CaRuIn₄ intermetallic (Pmma) | r²SCAN | electrons per atom (filled shells, Ru 4d): 7.6 | band centre from the Fermi level (filled shells, Ru 4d): -1.70 eV | electrons per atom (filled shells, In 5s): 1.1 | band centre from the Fermi level (filled shells, In 5s): -5.45 eV | electrons per atom (filled shells, In 5p): 2.1 | band centre from the Fermi level (filled shells, In 5p): -2.84 eV
potassium zinc tin phosphide (K₂Zn₃SnP₄) (Cm) | r²SCAN | electrons per atom (filled shells, K 3p): 6.0 | band centre from the valence band top (filled shells, K 3p): -14.63 eV | electrons per atom (filled shells, Zn 3d): 10 | band centre from the valence band top (filled shells, Zn 3d): -7.07 eV | electrons per atom (filled shells, Sn 5s): 1.3 | band centre from the valence band top (filled shells, Sn 5s): -8.60 eV
LuIO₃F₂ (C2) | r²SCAN | electrons per atom (filled shells, Lu 5d): 1.0 | band centre from the valence band top (filled shells, Lu 5d): -3.54 eV | electrons per atom (filled shells, Lu 4f): 14 | band centre from the valence band top (filled shells, Lu 4f): -1.70 eV | electrons per atom (filled shells, I 5p): 2.2 | band centre from the valence band top (filled shells, I 5p): -5.07 eV
hafnium tin oxide (Hf₅Sn₃O) (P6₃/mcm) | r²SCAN | electrons per atom (filled shells, Hf 5d): 3.1 | band centre from the Fermi level (filled shells, Hf 5d): -2.55 eV | electrons per atom (filled shells, Sn 5s): 1.2 | band centre from the Fermi level (filled shells, Sn 5s): -8.59 eV | electrons per atom (filled shells, Sn 5p): 3.0 | band centre from the Fermi level (filled shells, Sn 5p): -3.42 eV